DFT results

[r2SCAN meta-GGA] CeCr2Si2C (space group P4/mmm, No. 123): average Bader charge of Ce = 1.50 e, average Bader charge of Cr = 0.79 e, average Bader charge of Si = -0.79 e, average Bader charge of C = -1.48 e
[r2SCAN meta-GGA] Ni3CuGe (space group Cmcm, No. 63): average Bader charge of Ni = -0.07 e, average Bader charge of Cu = 0.06 e, average Bader charge of Ge = 0.14 e